Compound  Method  Breaking Ru-O bond distance at the TS [Å]  Imaginary frequency of the transition state (magnitude, rigid slab) [cm^-1]  net QTAIM charge on the adsorbate in the transition state [e]  ZPE correction to Ea,fwd [eV]
Ru–O bond scission of RuO* to Ru* + O* over Ru(0001)  rev-vdW-DF2  2.35  211  -0.72  -0.02